When AgTlSe (Pnma) (-0.8% biaxial strain in the (010) plane) is calculated with r2SCAN, the ΔE vs. the undeformed cell is 0.447 meV atom⁻¹ and the direction-averaged in-plane stress σip (positive for tension) is -0.367 GPa.
We ran HSE06 on the sodium silver gold fluoride Na₃Ag₂AuF₆ (#12) and found that its theoretical VBM–CBM gap is 3.40 eV.
We ran r2SCAN on the cesium thallium oxide CsTlO₂ (#166) (-1.5% biaxial strain in the (0001) plane) and found that its atomic volume is 17.9 Å^3/atom.
We ran MACE-MPA-0 (machine-learned potential) on Cu₂Lu₂S₂TeSe (#8) (remark: without LO-TO splitting) and found that its highest Γ-point phonon frequency is 258 1/cm.